According to LDA+U, a nanosheet of VCl3 (vanadium(III) chloride) (remark: not the ground state; doubtful: the run may have ended in a false, metastable or unconverged electronic or spin state) has a work function Φ of 6.54 eV.